* Bi2CuFS3 [P21/m]: rev-vdW-DF2 (remark: doubtful: it includes the strain energy of another functional's geometry) formation energy from the elements -0.73 eV atom⁻¹
* rhombohedral molybdenum diboride: PBEsol formation energy from the elements -0.49 eV atom⁻¹; vs observed: MoB2 (hexagonal, P6/mmm): formation enthalpy = -96.3 kJ/mol (298 K)
* Hf2Pt3 [Cmcm]: PET-MAD-S 1.6 (machine-learned potential) formation energy from the elements -1.17 eV atom⁻¹
* Co3Cu2Pt2 [C2/m]: PBEsol formation energy from the elements 0.00 eV atom⁻¹